Calculated properties

r2SCAN predicts that rhombohedral Ta10C9 [R-3m] has an atomic volume of 12 Å³/atom.
HSE06+D3 gives W3S14 [P3] an atomic volume of 23 Å³/atom.
r2SCAN predicts that hexagonal K2Nb3S6 [P63/mcm] has an atomic volume of 22 Å³/atom.
HSE06 predicts that orthorhombic NaMgMoO4(OH) [Pnma] has an atomic volume of 12 Å³/atom.
r2SCAN predicts that triclinic Cu2Ti3O7 [P-1] has an atomic volume of 12 Å³/atom.
r2SCAN gives Sr3MoO6 [P21/c] an atomic volume of 14 Å³/atom.
r2SCAN gives triclinic CsBaSr2Mg7Al9N16 [P1] an atomic volume of 13 Å³/atom.
r2SCAN gives CsSc2SnTe2 [P-3m1] an atomic volume of 32 Å³/atom.
r2SCAN predicts that Al2VO4(PO4) [C2] has an atomic volume of 16 Å³/atom.
r2SCAN predicts that Tl2MoO6 [P2/c] has an atomic volume of 13 Å³/atom.
r²SCAN+rVV10 gives tetragonal Na2La2Hg3 [I4/mmm] an atomic volume of 28 Å³/atom.
r2SCAN predicts that orthorhombic InGaAs2 [Pmc21] has an atomic volume of 26 Å³/atom.